monoclinic ordered In₀.₁₂₅Al₀.₈₇₅N (Cm, monoclinic), Fe(In) center, alloy with ordered site occupancies by r2SCAN (remark: this charge state isn't settled) => shortest Fe–N separation, defect charge +2 1.84 Å, off-center displacement of Fe (charge state +2) 0.03 Å
beta-Si₃N₄, Feᵢ center by HSE06 (remark: this charge state isn't settled) => shortest Fe–N separation, defect charge +2 2.37 Å, shortest Fe–N separation, defect charge 0 2.45 Å, shortest Fe–N separation, defect charge -3 2.08 Å